compound & symmetry & case & method & remark & isotropic hyperfine parameter a(⁶⁹Ga) [MHz] & ⁶⁹Ga anisotropic hyperfine parameter b (A∥ = a + 2b) [MHz] \\
\hline
GaAs & - & Ga antisite on the As site (GaAs), charge +1, spin 3/2, about Td symmetry, nucleus: Ga with 4 Ga at 2.56 to 2.59 Å, part of the defect and with the most spin & PBEsol on HSE06 geometries & the ground state is unsure; the isotropic part lacks core polarization & -31.4 & 0.00 \\
InGaZnO₄ & P2/m, #10 & F–F complex (Fᵢ–Fᵢ), Ga and Zn ordered in rows, charge -1, spin 1/2, about Cs symmetry, nucleus: Ga with 1 F at 1.89 Å and 5 O at 1.91 to 2.11 Å, 1.91 Å from the atom with the most spin, mean of 2 alike & HSE06 & this charge is never the stable one; the isotropic part lacks core polarization & -70.6 & -0.30 \\
GaN & - & F–F complex (Fᵢ–Fᵢ), charge -1, spin 1/2, about Cs symmetry, nucleus: Ga with 4 N at 1.96 to 1.97 Å, 1.96 Å from the atom with the most spin & r2SCAN on HSE06 geometries & the isotropic part lacks core polarization; in a test radical the isotropic part was over 25% off the all-electron value & -53.3 & 0.93 \\
beta-Ga₂O₃ & - & vacancy–Ge complex (VGa–GeGa), charge -1, spin 1/2, on the Ga site with 4 O at a mean 1.84 Å and the Ga site with 4 O at a mean 1.84 Å, about Cs symmetry, nucleus: Ga with 6 O at 1.91 to 2.05 Å, 2.05 Å from the atom with the most spin, mean of 2 alike & PBEsol on HSE06 geometries & this charge is never the stable one; the isotropic part lacks core polarization & -72.6 & 0.80 \\
diamond cubic Si & Fd-3m & B on Si's site next to Ga on Si's site, charge -1, spin 1/2, about C3v symmetry, nucleus: Ga with 1 B at 2.32 Å and 3 Si at 2.42 to 2.43 Å, part of the defect, 2.32 Å from the atom with the most spin & r2SCAN on HSE06 geometries & probably depends on the cell's size; the isotropic part lacks core polarization; in a test radical the isotropic part was over 25% off the all-electron value & -19.2 & 36.8 \\